Ba2Sn3O8 [C2/m] by r2SCAN0, of the electrons alone, at long wavelengths → birefringence 0.070, n 1.801